First-principles data

| crystal | case | functional | remark | computed second-lowest minority-spin impurity band in the forbidden gap, mean energy relative to the valence band edge [eV] | computed lowest energy of the second-lowest minority-spin intragap impurity band above the VB edge [eV] | computed upper edge of the second-lowest minority-spin in-gap impurity band relative to the VBM [eV] | filled fraction of the second-lowest in-gap impurity band (minority spin) [%] | share of the second-lowest minority-spin impurity band in the gap residing on Hg [%] | proportion of the second-lowest in-gap impurity band localised on the neighbours of Hg (minority spin) [%] |
|---|---|---|---|---|---|---|---|---|---|
| bulk GaN (P63mc) in which mercury occupies 6.25% of the gallium positions (impurity density 2.7×10²¹ cm⁻³) | regularly spaced neutral dopants, constrained to the pristine r2SCAN cell, no SO coupling | LAK on r²SCAN geometries | not checked against measurements; the valence band edge is ill-defined | 0.66 | 0.30 | 0.91 | 15 | 20 | 63 |